With PBEsol ΔSCF on r²SCAN+rVV10 geometries, we obtain for a surface Si atom (bonded to 3 Si, and to C of the adsorbate; 0.1 Å below the adsorbate-free surface's top heavy atom) beside reacted CF2 (turned into CHF2 (with H from the slab, on Si)) on Si(111) surface with each outermost Si atom capped by one H atom (at a coverage of 0.87/nm²) (remark: other products may be lower) a BE(Si 2p3/2) relative to E_vac of the surface prior to adsorption (single-line experimental calibration) of 104.34 eV and a XPS chemical shift of Si 2p3/2 from the substrate component of 0.21 eV.